Calculated properties

isolated Co adatom on Cu(100) under 1.5% biaxial tensile strain / r2SCAN+rVV10 / shortest adatom–Cu bond length at the global-minimum site: 2.39 Å / Δz from the clean surface's topmost atom, at the most stable binding site: 1.54 Å / Bader charge at the lowest-energy site: 0.14 e / abs(ms) of the adatom from Hirshfeld partitioning, lowest-energy adsorption site: 2.10 μ_B